Calculated properties

a single Ru adatom on Cu(110) under 1.5% of biaxial compression was studied in transition-state theory on RPBE with r2SCAN+rVV10's prefactor (remark: not checked against measurements; the prefactor is assumed, and may be tenfold off), where its rate per path of exchange with a surface atom (25 °C) equals 3.4e+08 s⁻¹, its rate per path of exchange with a surface atom (100 °C) equals 2.4e+09 s⁻¹, its rate per path of exchange with a surface atom (250 °C) equals 2.1e+10 s⁻¹ and its rate per path of exchange with a surface atom (400 °C) equals 7.1e+10 s⁻¹.